{"compound": "bixbyite diindium trioxide", "system": "Mg substituting for In, charge -1, on the In site with 6 O at 2.18 Å, atom: In with 6 O at 2.14 to 2.23 Å, 3.3 Å from the defect", "method": "PBEsol ΔSCF on r²SCAN geometries", "remark": "such values missed their lab check, which had only other elements", "indium 3d core-electron binding energy minus its value at the same site in the defect-free lattice [eV]": -0.40, "In 3d binding energy minus its site-averaged value in the defect-free lattice [eV]": -0.39}
{"compound": "an isolated pair of neutral Cu and Mo atoms", "system": "lowest electronic state found", "method": "scalar-relativistic r²SCAN", "energy of the HOMO with the atoms 0.7 Å apart [eV]": -3.81, "energy of the HOMO with the atoms 0.8 Å apart [eV]": -3.91, "energy of the HOMO with the atoms 0.9 Å apart [eV]": -4.16, "energy of the HOMO with the atoms 1 Å apart [eV]": -4.27, "energy of the HOMO with the atoms 1.1 Å apart [eV]": -4.17, "energy of the HOMO with the atoms 1.2 Å apart [eV]": -3.91}
{"compound": "low-density a-InGaZnO4 (ρ = 4.75 g/cm³)", "system": "O atom (bonded to 3 In and 1 Zn; 3.66 Å from the defect) at an O vacancy holding two H (charge +2; as one H on metal and a hydroxyl; the missing O was bonded to 1 In, 1 Ga and 1 Zn; nearest metals Ga at 1.8 Å, In at 2.1 Å, Zn at 2.6 Å, Ga at 3.1 Å and Zn at 3.8 Å)", "method": "HSE06 on r²SCAN geometries", "remark": "such values missed their lab check; a learned potential made the glass; the sign means little, as η is near 1", "¹⁷O NMR quadrupolar coupling parameter C_Q [MHz]": 2.89}
{"compound": "TiCl4 on the 2×1 reconstructed Ge(100) surface terminated by one H per dimer atom", "system": "coverage 0.78 × 10¹⁴ cm⁻², molecular state", "method": "r²SCAN+rVV10", "total Bader charge summed over the adsorbate atoms, net of nuclear charge [e]": -0.07, "vacuum level shift upon adsorption [eV]": 0.11}
{"compound": "the reaction Ni(CH2CHCH2)2* → Ni(CH2CHCH2)(CH2CHCH)* + H* on Al/Ni-terminated NiAl(110)", "method": "harmonic transition-state theory on RPBE//rev-vdW-DF2", "log10 of the reverse rate constant in s⁻¹ at 300 °C, per site at unit coverages": 2.5, "log10 of the probability of reaction per surface impingement from the gas at 300 °C": -15.4}
{"compound": "two-atom system of uncharged Cu and Rb in free space", "system": "unrestricted formalism, lowest electronic state obtained", "method": "scalar-relativistic r²SCAN", "number of spin-up minus spin-down electrons with the atoms 0.25 Å apart": 0.00, "number of spin-up minus spin-down electrons with the atoms 0.3 Å apart": 2, "number of spin-up minus spin-down electrons with the atoms 0.35 Å apart": 2, "number of spin-up minus spin-down electrons with the atoms 0.4 Å apart": 2, "number of spin-up minus spin-down electrons with the atoms 0.45 Å apart": 2, "number of spin-up minus spin-down electrons with the atoms 0.5 Å apart": 2}
{"compound": "gas-phase ligand-exchange reaction SiCl(CH3)3 + BH3 → SiH(CH3)3 + BH2Cl", "method": "transition-state theory with Eckart tunneling on PW6B95-D3(BJ)//ωB97X-D3(BJ)", "remark": "not checked against measurements", "log10 rate constant (cm3 molecule-1 s-1, 100 °C, high-P limit)": -19.2, "log10 rate constant (cm3 molecule-1 s-1, 200 °C, high-P limit)": -18.0, "log10 rate constant (cm3 molecule-1 s-1, 300 °C, high-P limit)": -17.2, "log10 rate constant (cm3 molecule-1 s-1, 400 °C, high-P limit)": -16.6}
{"compound": "first intermediate in the aqueous cleavage of the Si-As bond of Si(OH)3-AsH2 (a cluster model of arsenic-doped silicon) by OH⁻", "system": "3 further explicit waters, etchant at 1 mol/L, associative path; at this point: adduct", "method": "B3LYP-D4/C-PCM", "r(Si–As_leaving) [angstrom]": 2.592}
{"compound": "rutile tin(IV) oxide", "system": "N–F defect pair (N_O–F_O), charge 0, atom: F with 3 Sn at 2.11 to 2.27 Å and 1 N at 2.68 Å, part of the defect", "method": "PBEsol ΔSCF on r²SCAN geometries", "remark": "such values missed their lab check, which had only other elements", "F 1s core-level shift with respect to F_O in the +1 charge state [eV]": -0.67}
{"compound": "bare W(110)", "system": "reaction Mo(NtBu)2(NMe2)2 → Mo(NtBu)2(NMe2)* + NMe2* (Mo(NtBu)2(NMe2)2 = bis(tert-butylimido)bis(dimethylamido)molybdenum) at a full inhibitor layer of 3-hexyne (bound by hexyne → C6H9* + ½ H2; 3.4 per nm²), 1.48 nm² cell, gas at 10 Pa", "method": "transition-state theory on rev-vdW-DF2//r²SCAN+rVV10", "remark": "not checked against measurements; a higher saddle may lie on the way; its electronic state is in doubt; with estimated vibrations", "Arrhenius activation energy of the reaction from the adsorbed state at 250 °C [eV]": 3.97, "decadic logarithm of the rate coefficient in s⁻¹ for reaction out of the adsorbed state at 250 °C": -28.9, "base-10 logarithm of the per-site forward rate in s⁻¹ at 250 °C, assuming no reverse reaction": -38.7}
{"compound": "CH3CCH* dissociation to CH2CCH* + H* on the Al3Sc(111) surface exposing both Al and Sc", "method": "rev-vdW-DF2", "breaking C-H bond distance at the TS [angstrom]": 1.71, "TS imaginary mode frequency with a frozen slab (absolute value) [cm-1]": 870, "net QTAIM charge on the adsorbate in the transition state [e]": -2.23, "ZPE correction to Ea,fwd [eV]": -0.17}
{"compound": "clean Ru(0001)", "system": "reaction Hf(NO3)4 → HfN4O12* (with its ring open) at a full inhibitor layer of acetylacetone (enol) (bound by Hacac → C5H7O2* + ½ H2; 2.5 per nm²), less one molecule per cell,, surface cell area 1.57 nm²", "method": "r²SCAN+rVV10", "remark": "other bonds change too", "Bader net atomic charge of the reacting O at the saddle point [e]": -0.87, "Bader net atomic charge of the reacting N at the saddle point [e]": 0.04}
{"compound": "silicon dangling bond with two Si neighbors and one O neighbor, near the interface of a HfO2/SiO2 bilayer on Si(001)", "system": "0.6 Å into the Si from interface 1, the upper (001) face of Si against SiO2, total charge 0, reaction: Si• + H2S → Si-SH + H", "method": "r2SCAN", "remark": "one path at one site in one model; the released atom ends up bonded, not free; not checked against measurements", "initial-state energy, EIS, with the lone neutral dangling bond and H2S in the gas phase as the energy zero [eV]": 0.73, "final-state energy relative to the isolated neutral dangling bond and gas-phase H2S [eV]": -0.33}
{"compound": "amorphous multicomponent oxide with In, Ga and Zn cations in a mole ratio of 1:1:4", "system": "O atom (of a hydroxyl; neighbours Zn at 2.06 Å (which has 5 O), In at 2.12 Å (6 O); H at 0.971 Å; 0.97 Å from the defect) at interstitial H (charge -1; as a hydroxyl; nearest metals In at 2.4 Å, Zn at 2.5 Å, In at 2.6 Å, Zn at 2.6 Å and Ga at 3.5 Å)", "method": "r2SCAN", "remark": "not checked against measurements; a learned potential made the glass; it may ionize in a larger cell; metals trap two of the electrons, and in HSE06 such forms are almost never as stable as charge +1; without the cell's charged background, about 0.2 eV higher per unit of positive charge; with the core hole its sign may differ", "initial-state oxygen 1s core-electron binding energy minus its mean value in the film without defects [eV]": -0.12, "initial-state O 1s core-level binding energy shift relative to the same atom in the defect-free structure [eV]": 0.15}
{"compound": "amorphous SiO2 with 4.1 OH per nm²", "system": "reaction O-H* + SiMe2(nOct)(NMe2) → O-SiMe2(nOct)* + HNMe2 (SiMe2(nOct)(NMe2) = (dimethylamino)dimethyl(octyl)silane), 2.90 nm² cell", "method": "HSE06-D3(BJ)//r²SCAN+rVV10", "remark": "not checked against measurements; one patch of a glass that a learned potential made; the slab has a lower form", "reaction energy from the separated reactants to the separated products [eV]": -1.20, "reaction energy from the separated reactants to the separated products, with the surface annealed [eV]": -1.31}
{"compound": "amorphous multicomponent oxide with In, Ga and Zn cations in a mole ratio of 1:1:2", "system": "In atom (with a share of the trapped electrons; neighbours O at 2.10, 2.20 and 2.21 Å; nearest metal In at 2.86 Å; 1.7 Å from the defect) at an O vacancy holding one H (charge -1; as H on metal; the missing O was bonded to 1 In, 1 Ga and 2 Zn; nearest metals In at 1.7 Å, In at 2.1 Å, Zn at 2.2 Å, Ga at 2.7 Å and Zn at 3.2 Å)", "method": "r2SCAN", "remark": "a learned potential made the glass; metals trap two of the electrons, and in HSE06 such forms are almost never as stable as charge +1; includes a lasting rearrangement of the glass", "s-electron gain inside the atomic sphere vs. the same atom with no defect": 0.13}
{"compound": "O(2×1)/Mo(110) with threefold-hollow adsorption at θ_O = 0.5", "system": "surface O atom (bonded to 3 Mo, and to Hf of the adsorbate; 0.1 Å above the adsorbate-free surface's top heavy atom; one of 2 alike) beside intact adsorbed Hf(OMe)4, θ = 0.89 nm⁻²", "method": "r²SCAN on r²SCAN+rVV10 geometries", "Bader charge on O in the ground state [e]": -1.18, "net Bader charge of the core-ionized oxygen atom, core-hole charge included [e]": -0.79, "CLS_max − CLS_min for O 1s over like atoms (initial state) [eV]": 0.06}
{"compound": "intermediate in the aqueous cleavage of the Si-Si bond of SiH3-SiH3 (a cluster model of silicon) by water (helped by F⁻)", "system": "3 further explicit waters, etchant at 1 mol/L, direct path with no adduct; at this point: with the bond broken and a new group on the center", "method": "B3LYP-D4/C-PCM", "interatomic distance r(Si-Si) for the bond to the departing group [angstrom]": 4.212, "new-bond length d(Si–O) [angstrom]": 1.657, "angle between the newly formed bond and the leaving-group bond [degrees]": 44}
{"compound": "cyclopentadienyl (Cp) adlayer on N/Ti-terminated TiN(100)", "system": "supercell area of 1.07 nm²", "method": "rev-vdW-DF2", "work function of the adsorbate-covered surface at 3.7 per nm² [eV]": 4.69, "q_Bader per adsorbate (average, 3.7 nm⁻²) [e]": -0.52}
{"compound": "interstitial O in amorphous In-Zn oxide (In:Zn = 1:1)", "system": "at a site where it rests at charge 0 as a peroxide ion, with O bonded to Zn at 1.96 Å, In at 2.13 Å, and O bonded to Zn at 1.92 Å, In at 2.35 Å, Fermi level at the conduction band minimum, against ½O2", "method": "HSE06 (relaxed in HSE06)", "remark": "a learned potential made the glass; not checked against measurements, and a related check on crystals missed; one site in one model", "formation energy in charge state 0 [eV]": 0.87, "formation energy in charge state -2 [eV]": -0.63}
{"compound": "a vacancy of O at the 180° domain wall on (100) in tetragonal PbTiO3", "system": "with a and b clamped to SrTiO3, charge +2, defect at (0.5, 0.5, 0) of the non-polar parent's cell, one defect per 145 Å² of wall", "method": "HSE06 on r²SCAN+rVV10 geometries", "remark": "not checked against measurements; uncorrected for its images' field, which can attract the wall", "domain-wall binding energy of the defect (positive = bound) [eV]": 0.383, "absolute energy difference between the two domains [eV]": 0.000}
{"compound": "diffusion of the Co self-interstitial in bulk fluorite CoSi2", "method": "r2SCAN", "remark": "not checked against measurements", "diffusion barrier [eV]": 2.70}
{"compound": "the reaction Hf(CH3NCH2)(N(CH3)2)* → Hf(N(CH3)2)* + CH3NCH2* on Si-terminated HfSi(210) (axes b < c < a)", "method": "rev-vdW-DF2", "remark": "this method puts whole depositions too far uphill", "ΔrE for separately adsorbed species [eV]": 1.18}
{"compound": "[In(C2O4)(OH)(H2O)3](aq)", "system": "octahedral, singlet, ligand bound by 2 carboxyl O; ligand, in any protonation state: oxalate", "method": "B3LYP-D4/C-PCM with no outer waters", "length of the O–H bond to the most positive H atom [angstrom]": 0.973, "zero-point energy [kJ/mol]": 292.2, "CN(In)": 6}